Simulation summary

DFT (LDA) gives Cd₂HgSSe₂ (space group #156) a B_0 of 59 GPa.
r2SCAN+SOC predicts that the (110) surface of HfZr₂Zn₃ (space group #123) (4.6 Å film) (remark: doubtful: the cell's symmetry or starting geometry may have kept it from a lower structure) has an electronic density of states near the Fermi level (within about 0.2 eV) of 1.370 states/eV per atom.
DFT-PBEsol predicts that Al substituting for Ga in Mg2PdGa3 (space group P63/mmc) (1 in 18) has an electronic density of states near the Fermi level (within about 0.4 eV) of 0.272 states/eV per atom.
DFT-PBEsol gives As_Sb[0] in Al₄P₂AsSb (space group #156) (72-atom cell) a calculated widest gap in the density of states around E_F of 0.491 eV and a calculated energy gap between occupied and unoccupied states of 0.491 eV.
MS0 gives the (100) surface of TiVAs (space group #129) (8.9 Å film) an electronic density of states near the Fermi level (within about 0.2 eV) of 0.635 states/eV per atom.
DFT-r2SCAN gives MnRuNiGa (space group #216) a formation energy per atom of -0.35 eV/atom.
HSE06+D3(BJ) gives a two-dimensional structure of NbWS₂Te₂ (space group #8) (2 layers) an electronic density of states near the Fermi level (within about 0.2 eV) of 0.468 states/eV per atom.
DFT-r2SCAN gives BaMnCO₃F₂ (space group #176) a highest spin moment of any atom of 4.310 μ_B.